Simulation summary

Compound; Space group; System; Theory; Number of unpaired electrons (q = +2); Number of unpaired electrons (q = 0); Number of unpaired electrons (q = -2); Number of unpaired electrons (q = -3)
Be2RbP3O10; C2/c; Be_{i}; r2SCAN with HSE06 band edges; 0.00; 0.00; 0.00; 1